First-principles data

compound & space group & system & method & remark & result \\
\hline
amorphous Al2O3 on β-Ga2O3(-201) & - & Al atom (bonded to 4 O at 1.75 to 1.83 Å; 4.9 Å into the amorphous Al2O3 from the interface) in a stack & r2SCAN ΔSCF on HSE06 geometries & atoms' shifts narrowly missed their lab check; one small model of the interface; the glass has partly ordered; the frozen core made Al's shifts 12% off in test molecules & Al 2p BE shift (reference: mean peak position inside the amorphous Al₂O₃ film) -0.14 eV \\
amorphous mixed oxide of indium, gallium and zinc in the atomic proportions 2:3:1 & - & O atom (neighbours Ga at 1.84 Å (which has 4 O), Ga at 1.90 Å (5 O), Ga at 2.16 Å (4 O), Ga at 2.25 Å (5 O); 2.34 Å from the defect) at an O vacancy (charge +1; the missing O was bonded to 1 In, 2 Ga and 1 Zn; nearest metals Ga at 1.8 Å, Ga at 2.3 Å, In at 2.3 Å, Zn at 2.8 Å and Ga at 3.4 Å) & r2SCAN & not checked against measurements; a learned potential made the glass; this form is never the stable one in HSE06 & isotropic ¹⁷O hyperfine constant a_iso -49.3 MHz; smallest-magnitude ¹⁷O A-tensor principal component -40.2 MHz; principal ¹⁷O HFCC (middle in magnitude) -40.5 MHz; largest-magnitude principal value of the ¹⁷O hyperfine tensor -67.4 MHz \\
the gas-phase ion-pair formation e⁻ + SiMe3(SMe) → SiMe2(SMe)⁺ + CH3⁻ + e⁻ & - & - & PBE0-D3(BJ)//ωB97X-D3(BJ) & not checked against measurements & thermodynamic threshold energy at 0 K 9.84 eV \\
solid Si3O3Cl6 (SMILES Cl[Si]1(Cl)O[Si](Cl)(Cl)O[Si](Cl)(Cl)O1) & - & molecular crystal, space group P-1, 2 formula units per primitive cell & rev-vdW-DF2 & this method missed its lab check on differences between like compounds; probably too high, as the crystal has no thermal expansion or disorder & entropy change on sublimation at 298 K and 1 bar 203 J/(mol K) \\
the aqueous half-reaction [TeO(OH)5]⁻ + 2 H⁺ + 2 e⁻ ⇌ [TeO2(OH)]⁻ + 3 H2O & - & - & DLPNO-CCSD(T)/CBS//B3LYP-D4 plus ωB97M-V/SMD solvation with no outer waters & the same calculation in ωB97M-V/SMD missed its lab check; the method's mean absolute error on like measurements is 0.29 V & standard redox potential (vs. SHE) 1.12 V \\
cubic Sc2O3 & Ia-3 & Cr on Sc's site, on the 8a site with 6 O neighbours at a mean 2.12 Å & DD-RSH-CAM & this method missed its lab check & highest thermodynamically stable charge state 3 e; lowest stable charge state q -1 e \\
Si(111) with one H on each top Si atom & - & etch step (*Si)GeI3 + H(g) → *Si• + GeHI3(g) (H• breaking the last Ge-Si back bond, from the Ge side), 1.15 nm² cell & r2SCAN+rVV10 & not checked against measurements; its electronic state is in doubt & reaction energy from the separated reactants to the adsorbed products, before desorption -0.96 eV; reaction energy of the product desorption step 0.38 eV \\
gas-phase dissociative electron attachment e⁻ + Sb(OMe)2 → Sb(OMe) + OCH3⁻ & - & - & ωB97M-V//ωB97X-D3(BJ) & not checked against measurements & thermodynamic threshold energy at 0 K 1.37 eV \\
one Cu atom adsorbed on two Rh monolayers grown pseudomorphically on Ru(0001) & - & - & transition-state theory on PBEsol & not checked against measurements; the added element's arrangement is assumed; only a scale, as the barrier is under 3 kT & rate constant k_hop(250 °C) per path, easiest direction 1.6e+11 s⁻¹; rate constant k_hop(400 °C) per path, easiest direction 2.8e+11 s⁻¹ \\
Ru_2 cluster on the bare buckled-dimer Ge(100) surface in its p(2×2) cell & - & lowest form found, including any reaction with the surface & rev-vdW-DF2 & the same calculation in r2SCAN+rVV10 missed its lab check; an atom lies within the surface; it reacts with the surface, and a lower structure may well be missing & per-atom energy with the bulk metal as zero 1.37 eV; E_bind per atom, free-atom reference (positive = stable) 5.79 eV \\
dissociation of CoClBr₂ into CoClBr and Br in the gas phase & - & - & ωB97M-V//ωB97X-D3(BJ) & not checked against measurements & D_0 1.00 eV \\
beta-silicon nitride & - & interstitial platinum atom (Ptᵢ), net spin 0 μB at charge +2 and 1 μB at charge +1 & DD-r2SCAN + one-dimensional multiphonon theory with HSE06 coupling & the spin is unsure; a lower electronic state was found; such values missed their lab check badly, and real capture can be far faster & direct non-radiative multiphonon capture cross-section for holes at room temperature, defect initially in charge state +1 1.4e-20 cm² \\